Crystal, Symmetry, Case, Method, Remark, Result
Na2TaNbO6, R3, +0.5% uniaxial strain along [0001], PBE, doubtful, hole mass (harmonic mean over directions) 3.285 m_e
BaPI, Cc, -, PBE+D3, doubtful: the gap is so narrow that the bands may be inverted, hole mass (harmonic mean over directions) 1.551 m_e
InScO3, R32, under +0.75% shear between [1-100] and [0001], PBEsol, doubtful, hole mass (harmonic mean over directions) 1.374 m_e
BaSrHfTiO6, Pmmm, -, WC, -, hole mass (harmonic mean over directions) 1.233 m_e
Li6NbAsO8, P2, uniaxial strain ε = +2% along [010], RPBE, doubtful, hole mass (harmonic mean over directions) 1.998 m_e
CsO, Immm, on the lattice of RbO, optB86b-vdW, -, hole mass (harmonic mean over directions) 1.314 m_e
Ba2LaAg5S6, C2/m, -, MS2, -, hole mass (harmonic mean over directions) 0.863 m_e
BaPbTi2O6, Amm2, -, RPBE, -, hole mass (harmonic mean over directions) 1.606 m_e
BiSbS3, C2, +3.6% (100) biaxial strain, r2SCAN, -, hole mass (harmonic mean over directions) 1.143 m_e
RbScO2, P6_3/mmc, "-4.5% biaxial strain in (0001), no Poisson relaxation", PBE, -, "hole mass (harmonic mean over directions) 1.237 m_e; energy relative to the unstrained cell 57.21 meV/atom; mean in-plane stress, positive in tension -14.62 GPa"
alpha-caesium antimony chloride, P321, -, PBEsol, -, hole mass (harmonic mean over directions) 0.912 m_e
ordered Sc0.5Ga0.5N, P3m1, +1.5% (11-20) biaxial strain, SCAN, doubtful, hole mass (harmonic mean over directions) 2.649 m_e
Cd2HfGeO6, R3, -, PBE+rVV10L, -, hole mass (harmonic mean over directions) 2.240 m_e
rock-salt LiCl, Fm-3m, at 4.5 GPa, RPBE, -, hole mass (harmonic mean over directions) 1.241 m_e
silicon(IV) oxide, Pccn, +3% (100) biaxial strain, optB88-vdW, -, "hole mass (harmonic mean over directions) 2.529 m_e; energy relative to the unstrained cell 13.75 meV/atom; mean in-plane stress, positive in tension 5.372 GPa"
Hf3SnO8, Pm-3m, -, PBE, -, hole mass (harmonic mean over directions) 1.335 m_e